First-principles data

When Ca2NiPt3Sb4 (P-4m2) is calculated with HSE06 hybrid DFT, the theoretical SOC-corrected band gap is 0.00 eV.
When Au3Bi2In (Cmcm) is calculated with HSE06 hybrid DFT, the theoretical SOC-corrected band gap is 0.00 eV.
When B2Pd2Pt5 (P-1) is calculated with r2SCAN meta-GGA, the theoretical SOC-corrected band gap is 0.00 eV.
We ran r2SCAN meta-GGA on SnTaV (Cmcm) and found that its theoretical SOC-corrected band gap is 0.00 eV.
We ran HSE06 hybrid DFT on Au2SnTe3 (P-3m1) and found that its theoretical SOC-corrected band gap is 0.00 eV.
We ran r2SCAN meta-GGA on Ga5PtSc3 (P-62m) and found that its theoretical SOC-corrected band gap is 0.00 eV.
We ran r2SCAN meta-GGA on Heusler Fe2SnV and found that its theoretical SOC-corrected band gap is 0.00 eV.
When Y6Sn2TeSe3 (C2/m) is calculated with r²SCAN+rVV10, the theoretical SOC-corrected band gap is 0.00 eV.